r2SCAN+rVV10 on r2SCAN geometries gives (101) cleavage of titanium trialuminide (TiAl3) [#139] (D0₂₂-type, symmetric Al termination, interplanar gap at the cut 0.87 Å) (remark: not checked against measurements; r2SCAN probably overstates the clean faces' magnetism) a relaxed cleavage energy (sum over both faces, 1×1 cell) of 4.34 J/m², an unrelaxed cleavage energy (total for both faces) of 4.52 J/m² and a maximum traction under rigid separation (estimated at the r2SCAN peak-traction opening) of 25.7 GPa.

ωB97M-V//ωB97X-D3(BJ) predicts that the reactant complex of the gas-phase insertion Ni(tmeda)Cl2 + SiCl2 → Ni(SiCl3)(tmeda)Cl (triplet; tmeda: tetramethylethylenediamine) (remark: not checked against measurements) has a ΔH(298 K) relative to separated reactants of -90.7 kJ/mol.

HSE06 (partly with r2SCAN force constants) + T-matrix and Boltzmann transport predicts that Fe incorporated on the Al sublattice in alpha-alumina [#167] (1 × 10^20 defects per cm^3, each with charge +1 and 2 unpaired electrons, no scattering by free carriers, mean over crystal directions) (remark: the same calculation in r2SCAN missed its lab check on dopants that give free carriers; the defect's scattering is probably a little low; leaves out scattering by the defect's spin or reorientation; the change in the bonds probably reaches beyond the atoms calculated) has a 200 K lattice thermal conductivity of 58.3 W m-1 K-1, a 400 K lattice thermal conductivity of 23.5 W m-1 K-1 and a 600 K lattice thermal conductivity of 15.4 W m-1 K-1.

r2SCAN+rVV10 gives a shorted capacitor of tetragonal (P4mm) BaTiO3 (001) between Ru(0001) electrodes (11 cation planes thick, ending in BaO, hcp Ru strained to fit the film, single domain, at the interface that the polarization points away from) (remark: not checked against measurements; an interface reacted) a N_contacts/A for O(film)–Ru(electrode) of 7.4 per nm², a shortest distance from a film oxygen atom to an electrode ruthenium atom of 1.97 Å, a mean contact distance between the film's oxygen and the electrode's ruthenium atoms of 2.09 Å, a N_contacts/A for Ba(film)–Ru(electrode) of 27.6 per nm², a shortest distance from a film barium atom to an electrode ruthenium atom of 3.31 Å and a mean contact distance between the film's barium and the electrode's ruthenium atoms of 3.75 Å.

HSE06 gives As vacancy close to the In0.5Ga0.5As(110)/Al2O3 interface (3.1 Å into the In0.5Ga0.5As from interface 1, the upper (110) face of In0.5Ga0.5As against Al2O3, at a site bonded to 2 Ga + 2 In, Fermi level at the VBM of In0.5Ga0.5As, against grey As) (remark: one site in one model; not checked against measurements) a defect formation energy E_f for q = +3 of 1.66 eV and a defect formation energy E_f for q = +2 of 1.67 eV.

HSE06 ΔSCF on r2SCAN+rVV10 geometries gives a Cl atom (bonded to Nb; Cl-Nb 2.26 Å) of intact adsorbed NbCl5 on hydroxylated α-cristobalite SiO2(101) (single silanols, 4.9 OH/nm²) (areal coverage of 0.61 per square nanometer) (remark: not checked against measurements) a ΔBE Cl 2p3/2 vs. gaseous NbCl5 reference averaged over 5 Cl atoms bonded to Nb of -0.53 eV.

r2SCAN predicts that an O atom (bonded to 2 In and 1 Zn; 2.14 Å from the defect) at an O vacancy (charge +2; the missing O was bonded to 1 In and 3 Zn; nearest metals Zn at 2.3 Å, Zn at 2.3 Å, Zn at 2.5 Å, In at 2.5 Å and Zn at 3.1 Å) in amorphous In-Zn oxide (In:Zn = 1:3) (remark: not checked against measurements; a learned potential made the glass; includes a lasting rearrangement of the glass; without the cell's charged background, about 0.2 eV higher per unit of positive charge; with the core hole its sign may differ) has an O 1s binding energy shift in the initial-state approximation, relative to the O mean in the pristine film of -0.40 eV and an O 1s binding energy shift in the initial-state approximation, relative to the same atom without the defect of 0.06 eV.

LAK on r2SCAN geometries gives a Ga atom (bonded to 4 O; 3.73 Å from the defect) at interstitial H (charge -1; as a hydroxyl; nearest metals Ga at 2.4 Å, Ga at 2.4 Å, Ga at 2.9 Å, Ga at 3.3 Å and Ga at 3.4 Å) in amorphous Ga2O3 (remark: such values missed their lab check; a learned potential made the glass; metals trap two of the electrons; includes a lasting rearrangement of the glass) a ⁷¹Ga quadrupolar coupling constant C_Q of -8.2 MHz.

harmonic transition-state theory on rev-vdW-DF2 predicts that the reaction AlH3Cl* + ZrCl3* → ZrHCl3* + AlH2Cl* on Al-terminated D023-ZrAl3(110) (remark: this method missed its lab check on barriers) has a lg(kf/s⁻¹) at 200 °C, site-normalised, unit coverages of 12.2, a lg(kf/s⁻¹) at 300 °C, site-normalised, unit coverages of 12.4, a lg(kf/s⁻¹) at 400 °C, site-normalised, unit coverages of 12.6 and a base-10 logarithm of the per-site reverse rate constant in s⁻¹ at 300 °C and unit coverages of 5.4.

DD-PBE0 on HSE06 geometries predicts that Cr incorporated on the Al sublattice in wurtzite aluminum nitride (charge -2, spin 5/2, about C3v symmetry, nucleus: Al with 4 N at 1.88 to 1.89 Å, 5.1 Å from the atom with the most spin) (remark: the isotropic part lacks core polarization) has an isotropic component of the aluminum-27 hyperfine interaction of 2.59 MHz and a ²⁷Al dipolar hyperfine coupling b (A∥ = a_iso + 2b) of 0.27 MHz.

r2SCAN predicts that an O atom (bonded to 3 In and 1 Zn; to 2 In and 1 Zn without the defect; 3.74 Å from the defect) at interstitial H (charge +1; as a hydroxyl; nearest metals Zn at 2.3 Å, Zn at 2.5 Å, In at 2.6 Å, In at 2.8 Å and In at 2.8 Å) in amorphous 3:1:1 indium-gallium-zinc oxide (remark: such values missed their lab check; a learned potential made the glass; includes a lasting rearrangement of the glass) has an oxygen-17 quadrupolar coupling C_Q of 3.91 MHz and an EFG asymmetry parameter η of 0.06.

optB88-vdW//rev-vdW-DF2 predicts that the reaction CF3CHO* → CF3CO* + H* on Ir(111) precovered with 3.9 N per nm² (1.03 nm² cell) (remark: not checked against measurements) has a ΔE of reaction with adsorbates at infinite separation of -0.46 eV.

RPBE//rev-vdW-DF2 predicts that the reaction Ni(tmeda)Cl2* + Si* → Ni(tmeda)Cl* + SiCl* on Ni/Si-terminated NiSi(111) precovered with 2.6 Si per nm² (1.54 nm² cell, tmeda: tetramethylethylenediamine) (remark: an adsorbed state may be short-lived; further bonds break past the saddle) has an activation barrier from reactants adsorbed at infinite separation of 0.59 eV.

HSE06-D3(BJ)//r2SCAN+rVV10 predicts that the etch step ClF3(g) → ClF2 (on 3 La) + F (on 3 La), with the surface's La-O, La-O, La-O and O-O formed, and La-O parted (ClF3 breaking its Cl-F bond) on clean hexagonal La2O3(0001) (1.20 nm² supercell) (remark: not checked against measurements; other bonds change too) has an energy of reaction (infinitely separated reactants to product) of -4.55 eV.

r2SCAN gives an In atom (bonded to 4 O; to 5 O without the defect; 2.75 Å from the defect) at an O vacancy holding two H (charge 0; as two H on metals; the missing O was bonded to 2 In and 2 Zn; nearest metals Zn at 1.9 Å, In at 2.4 Å, Zn at 2.6 Å, In at 2.8 Å and Zn at 3.0 Å) in amorphous InZnO_x (In/Zn = 1/2) (remark: not checked against measurements; a learned potential made the glass; with the core hole its sign may differ) an In 1s binding energy shift in the initial-state approximation, relative to the In mean in the pristine film of 0.35 eV and an In 1s binding energy shift in the initial-state approximation, relative to the same atom without the defect of 0.22 eV.

rev-vdW-DF2 gives an AlCl adlayer on the Al/Cu-terminated (001) surface of η2-CuAl (axis setting b < c < a) (1.23 nm² surface supercell) an average Bader charge per adsorbate at a coverage of 6.5 nm⁻² of 0.05 e, a Φ at 8.1 adsorbates per nm² of 5.13 eV and an average Bader charge per adsorbate at a coverage of 8.1 nm⁻² of 0.21 e.

HSE06 ΔSCF on r2SCAN geometries predicts that a vacancy on the As sublattice adjacent to Zn incorporated on the Ga sublattice in CuAu-I ordered InGaAs2 [#115] (In and Ga in alternate (001) planes (the real alloy is mostly random), charge +2, atom: Zn with 3 As at 2.39 to 2.40 Å, part of the defect) (remark: such values missed their lab check, which had only other elements; one k-point can split like atoms by about 0.3 eV) has a Zn 2p core-level shift with respect to Zn_Ga in the -1 charge state of 1.13 eV.

PW6B95-D3(BJ)//ωB97X-D3(BJ) predicts that the gas-phase ligand exchange Al(CH3)2Cl + Al(N(CH3)2)3 → Al(N(CH3)2)(CH3)Cl + Al(N(CH3)2)2(CH3) (remark: not checked against measurements) has a ΔrH(298 K) of -11.6 kJ/mol.

harmonic transition-state theory on optB88-vdW//rev-vdW-DF2 predicts that the transfer of one hydrogen atom from CH3CH2OH* to the surface, leaving CH3CH2O*, on Rh(111) initially covered with 1.9 Cp rings/nm² (1.57 nm² surface supercell) (remark: the same calculation in rev-vdW-DF2 missed its lab check on clean surfaces' barriers) has a 200 °C forward rate constant, log10(k/s⁻¹) of 7.4, a 300 °C forward rate constant, log10(k/s⁻¹) of 8.3, a 400 °C forward rate constant, log10(k/s⁻¹) of 8.9 and a base-10 logarithm of the per-site reverse rate constant in s⁻¹ at 300 °C and unit coverages of 6.5.

PBEsol ΔSCF on r2SCAN+rVV10 geometries gives a Ga atom (bonded to 3 C, and to O of the surface) of intact adsorbed GaEt3 on bare anatase TiO2(101) (coverage 0.86 per nm²) (remark: not checked against measurements) a ΔEB(Ga 2p3/2) referenced to Ga bonded to 3 C in gas-phase Ga(C2H5)3 of -1.53 eV.

LAK on r2SCAN geometries gives an H atom (of a hydroxyl; nearest O at 0.971 and 2.38 Å; its O has Ga at 1.87 Å (which has 4 O), Ga at 2.03 Å (5 O)) at interstitial H (charge -1; as a hydroxyl; nearest metals Ga at 2.4 Å, Ga at 2.6 Å, Ga at 2.8 Å, Ga at 2.9 Å and Ga at 3.1 Å) in amorphous GaZnO_x (Ga/Zn = 2/1) (remark: such values missed their lab check, which had only other elements; a learned potential made the glass; metals trap two of the electrons) a ²H quadrupolar coupling constant (C_Q) of 0.280 MHz and an EFG asymmetry parameter η of 0.06.

LC-ωPBE-D3(BJ)/SMD//B3LYP-D4 gives the aqueous etch step in which OH⁻ breaks the Si-O bond of the Ti-silicate cluster Si(OH)3-OTi(OH)3 (with 3 extra explicit water molecules and 1 M etchant, via an associative route) (remark: this method missed its lab check; includes the metal's uptake of water; the metal may hold too few waters; forms with a further bridge, which can be much lower, were left out) a ΔG_TS1 referenced to the separate reactants (Si–O bond making and H transfer, T = 25 °C) of 10.4 kJ/mol.

RPBE on r2SCAN geometries predicts that Ag incorporated on the N sublattice in Ta4N3 [#139] (NaCl-type lattice with ordered vacancies, most favourable of the nonequivalent sites) (remark: not checked against measurements) has a dissolution energy of Ag with bulk Ag and N2 as reference states of 8.00 eV.

RPBE//rev-vdW-DF2 gives the elementary step MoO2I2* → MoOI2* + O* on NH-covered Mo(110) with 10.7 preadsorbed NH per nm² (1.12 nm² surface supercell) (remark: the saddle has no imaginary mode on a rigid slab; the layer rearranges into a higher form than its reference, and a lower one may exist) a transition-state energy referenced to the vapor-phase reactant of -0.31 eV and a change in apparent activation energy relative to the clean surface, both measured from the gas phase of 3.32 eV.